DFT results

Compound; Symmetry; System; measured; Theory; Remark; Result
Mo₃SSe₄Te; Cm; under biaxial strain of -3.6% in the (100) plane; -; PET-OMat-S+D3(BJ) (machine-learned potential); -; lowest q = 0 optical phonon frequency ν_opt (minus sign if imaginary) 83.56 cm⁻¹
alpha-B; -; +2.25% strain along the [112̄0] axis, no transverse cell relaxation; unstrained B (phase not stated): band gap 1.55 eV (298 K); MGGAC; -; calculated E_gap 2.19 eV
Al₂Mg₂O₅; Ima2; -; -; r2SCAN; -; cell volume per atom 9.7 A^3/atom
V₂CaO₆; C2/m; uniaxial strain ∥ [001]: -0.5%; -; MACE-MPA-0 (machine-learned potential); doubtful: it relaxed to a cell whose proportions differ from the given one's by over 8%; cell volume per atom 16.2 A^3/atom
ordered Mg₀.₃₇₅Hg₀.₁₂₅Zn₀.₅Se; P3m1; -; -; PBE0-1/3; -; calculated direct gap Eg,dir 2.784 eV
ordered BeBr₁.₅I₀.₅; P1; -; -; PBEsol+D3; -; calculated E_gap 5.11 eV
Ti2WCu; P4/mmm; -; -; WC; -; formation energy -0.08 eV atom⁻¹
VSnS₄; P2/m; -; -; rVV10; -; calculated E_gap 0.00 eV
ordered Cd₀.₇₅Hg₀.₂₅S₀.₅Se₀.₅; R3m; strained +1.12% in shear between [0001] and [112̄0]; -; DD-r²SCANH; -; calculated direct gap Eg,dir 1.196 eV
rock-salt CaO; Fm-3m; +1.6% uniaxial strain along [110]; unstrained CaO (Fm-3m): density 3.4 g/cm³ (298 K); r2SCAN; -; "mass density 3.349 g cm⁻³; average nearest-neighbor distance 2.390 Å; min. Ca–1NN distance 2.390 Å; d_max from Ca to its first coordination shell 2.412 Å; ⟨ε⊥⟩ -0.344 %"
In₃Al₂Ga₂P₇; Imm2; -; -; PET-OMat-S (machine-learned potential); -; formation energy -0.39 eV atom⁻¹
MgPd₂Pt; P4/mmm; -; -; r2SCAN; -; "D(E) averaged from about 0.2 eV below to about 0.2 eV above EF 0.890 states/eV per atom; average Fermi velocity 3.631 10⁵ m/s; Hill shear modulus 54.14 GPa; VRH-averaged elastic modulus E 146.3 GPa; elastic stiffness coefficient c11 204.2 GPa; elastic stiffness coefficient c12 136.0 GPa"
Hg2Zn2Se3Te; Cm; +2.4% biaxial strain in the (001) plane, other dimensions held; -; PET-MAD-S 1.6 (machine-learned potential); -; lowest q = 0 optical phonon frequency ν_opt (minus sign if imaginary) 22.66 cm⁻¹
MgLiNaTe₂; P3m1; -; -; r2SCAN; -; formation energy -1.15 eV atom⁻¹
ScAlN2; P4/mmm; +1.2% biaxial strain in the (001) plane; -; r2SCAN; -; "lattice constant a 3.086 Å; c-axis length 4.290 Å; mass density 4.062 g cm⁻³; average nearest-neighbor distance 2.145 Å; min. Al–1NN distance 2.145 Å; d_max from Al to its first coordination shell 2.182 Å"
AgSr₂LiO₄; P4/mmm; -; -; SG4; -; conduction-band effective mass 1.04 m_0
ordered Hf₀.₅Zr₀.₅In₀.₅Ga₀.₅; P4mm; -; -; r2SCAN; -; "mass density 9.444 g cm⁻³; average nearest-neighbor distance 2.938 Å; lattice constant a 3.065 Å; c-axis length 8.500 Å; ⟨dNN⟩ (Hf site, 12-fold coordination) 3.038 Å"
Ge₂O₃; R3̄; -; -; rVV10; -; cell volume per atom 13.8 A^3/atom
InBN₂; P4̄m2; pressurized to 3 GPa; -; PBEsol; -; lowest q = 0 optical phonon frequency ν_opt (minus sign if imaginary) 244.8 cm⁻¹
AlGaNAs; P222₁; +2% biaxial strain parallel to (010), zero out-of-plane strain; -; PBEsol; doubtful; electrical resistivity at 300 K 80.1 uOhm cm
Fe2Co3Ge; P-3m1; -3% uniaxial strain along [0001]; -; r2SCAN; -; ⟨ε⊥⟩ 0.621 %
SnV₄Te₈; F4̄3m; -; -; optPBE-vdW; -; "D(E) averaged from about 0.4 eV below to about 0.4 eV above EF 0.668 states/eV per atom; spin polarization P close to the Fermi level -16.98 %; max. atomic spin moment ms 1.151 μ_B"
ordered VGe₀.₅Sn₀.₅; Pmm2; -; -; HISS; -; calculated E_gap 0.00 eV
Zn₂MgS₃; P3m1; -; -; LDA; -; formation energy -1.09 eV atom⁻¹